Simulation summary

| formula | system | functional | remark | result |
|---|---|---|---|---|
| reaction SiF₃-OSn(OH)₃ + OH⁻ (aqueous Si–O cleavage, Sn silicate cluster model) | 3 further explicit waters, etchant at 1 mol/L, associative path | ωB97M-V/SMD//B3LYP-D4 | this method missed its lab check; includes the metal's uptake of water; the metal may hold too few waters; forms with a further bridge, which can be much lower, were left out | electronic energy ΔE of the prereaction complex referenced to the free reactants -194.9 kJ mol⁻¹; E_elec rel. to isolated reactants (TS1, Si-O formation/H transfer) -172.5 kJ mol⁻¹; electronic energy of adduct IM1 with respect to the separated reactants -205.1 kJ mol⁻¹; ΔE(TS2, 2 H transfers) relative to separated reactants -164.7 kJ mol⁻¹; electronic energy ΔE of intermediate 2 (adduct) referenced to the free reactants -199.4 kJ mol⁻¹; E_elec of the Si–O bond-forming transition state TS3 relative to the sum of the isolated reactant energies -175.9 kJ mol⁻¹ |
| aqueous cleavage of the Si-Si bond of SiH2-Si on an edge of a ten-atom cage cut from silicon and capped with H, as on a (100) face (a cluster model of silicon) by acid hydrolysis with H3O⁺ | 3 further explicit waters, etchant at 1 mol/L, direct path with no adduct | ωB97M-V/SMD//B3LYP-D4 | this method missed its lab check; probably too high, as the hydronium must stay beside the bond | electronic energy ΔE of the prereaction complex referenced to the free reactants -22.5 kJ mol⁻¹; electronic energy of the transition state relative to the separated reactants (Si-O forms, Si-Si breaks and 2 H transfers) 121.4 kJ/mol; ΔE_el(separated reactants → product complex) -55.0 kJ mol⁻¹ |
| HF attack on an AlCl₂(H₂O)-PH₂ cluster representing AlP with Al–P bond rupture in aqueous medium | 3 further explicit waters, etchant at 1 mol/L, a path on which the metal first binds the new group | ωB97M-V/SMD//B3LYP-D4 | this method missed its lab check; includes the metal's uptake of water; the metal may hold too few waters | electronic energy ΔE of the prereaction complex referenced to the free reactants -51.5 kJ mol⁻¹; electronic energy of the first transition state relative to the separated reactants (3 H transfers) -46.7 kJ/mol; electronic energy of the first intermediate relative to the separated reactants (with the bond whole and no new group other than water on the metal) -137.3 kJ/mol; electronic energy of the second transition state relative to the separated reactants, Al-F forms and H transfer -77.5 kJ mol⁻¹; electronic energy of the second intermediate (bond intact, new non-water ligand on the metal) relative to separated reactants -164.4 kJ mol⁻¹; ΔE(TS3, Al–P cleavage) relative to isolated reactants -162.6 kJ mol⁻¹ |
| H₃PO₄-induced splitting of the Si–N bond in a water-solvated silicon nitride cluster (Si(NH₂)₃-NH₂) | no further explicit waters, etchant at 1 mol/L, associative path | ωB97M-V/SMD//B3LYP-D4 | this method missed its lab check | electronic energy ΔE of the prereaction complex referenced to the free reactants -93.5 kJ mol⁻¹; E_elec rel. to isolated reactants (TS1, Si-O formation/H transfer) -74.8 kJ mol⁻¹; electronic energy of the adduct intermediate relative to the separated reactants -174.1 kJ mol⁻¹; relative electronic energy of TS2 (Si-N scission, separated reactants as zero) -115.3 kJ mol⁻¹; ΔE_el(separated reactants → product complex) -183.9 kJ mol⁻¹ |
| Ti(OH)₃–OTi(OH)₃ + H2O (aqueous Ti–O cleavage, TiO₂ cluster model) | 3 further explicit waters, in pure water, hydrolysis | ωB97M-V/SMD//B3LYP-D4 | this method missed its lab check; includes the metal's uptake of water; the metal may hold too few waters; forms with a further bridge, which can be much lower, were left out | electronic energy ΔE of the prereaction complex referenced to the free reactants -74.2 kJ mol⁻¹; electronic energy of the Ti–O bond-breaking TS with respect to the isolated reactants -41.1 kJ mol⁻¹; ΔE_el(separated reactants → product complex) -45.5 kJ mol⁻¹ |
| aqueous acid attack by H₃O⁺ on cluster-modeled ZrO₂ (Zr(OH)₃-OZr(OH)₃) with hydrolytic Zr-O bond rupture | 4 further explicit waters, etchant at 1 mol/L, hydrolysis | ωB97M-V/SMD//B3LYP-D4 | this method missed its lab check; includes the metal's uptake of water; the metal may hold too few waters; forms with a further bridge, which can be much lower, were left out | electronic energy ΔE of the prereaction complex referenced to the free reactants -197.8 kJ mol⁻¹; electronic energy of the Zr–O bond-breaking TS with respect to the isolated reactants -140.8 kJ mol⁻¹; ΔE_el(separated reactants → product complex) -169.9 kJ mol⁻¹ |
| the aqueous cleavage of the Al-As bond of AlCl2(H2O)-AsH2 (a cluster model of AlAs) by HBr | 3 further explicit waters, etchant at 1 mol/L, its parts already together, direct path with no adduct | ωB97M-V/SMD//B3LYP-D4 | this method missed its lab check; includes the metal's uptake of water; the metal may hold too few waters | electronic energy ΔE of the prereaction complex referenced to the free reactants -50.6 kJ mol⁻¹; electronic energy of TS1 relative to separated reactants, H transfer -19.2 kJ mol⁻¹; electronic energy of the intermediate relative to the separated reactants (with the bond whole and no new group other than water on the metal) -137.4 kJ/mol; electronic energy of the second transition state relative to the separated reactants (Al-Br forms and Al-As breaks) -93.8 kJ/mol; ΔE_el(separated reactants → product complex) -131.4 kJ mol⁻¹ |
| the aqueous oxidation of the Si-Ge bond of Si(OH)3-GeH3 (a cluster model of SiGe) by H2SO5 | 3 further explicit waters, etchant at 1 mol/L, its parts already together, multistep oxidation | ωB97M-V/SMD//B3LYP-D4 | this method missed its lab check | electronic energy ΔE of the prereaction complex referenced to the free reactants -46.3 kJ mol⁻¹; electronic energy of the first transition state (Si–O bond formation with 2 hydrogen transfers) with respect to the isolated reactants 11.9 kJ mol⁻¹; electronic energy of the adduct intermediate relative to the separated reactants -12.2 kJ mol⁻¹; electronic energy of the second transition state relative to the separated reactants (Ge-O forms, Si-Ge breaks, O-O breaks and 2 H transfers) 23.8 kJ/mol; ΔE_el(separated reactants → product complex) -536.0 kJ mol⁻¹ |